At the LAK on r2SCAN geometries level, an O atom (bonded to 1 In and 3 Zn; 2.65 Å from the defect) at interstitial H (charge +1; as a hydroxyl; nearest metals Zn at 2.3 Å, Zn at 2.3 Å, Zn at 2.5 Å, Zn at 2.5 Å and In at 2.6 Å) in a-InZnO (In:Zn = 1:3) (remark: such values missed their lab check; a learned potential made the glass) shows a nuclear quadrupole coupling constant C_Q of ¹⁷O of 2.84 MHz.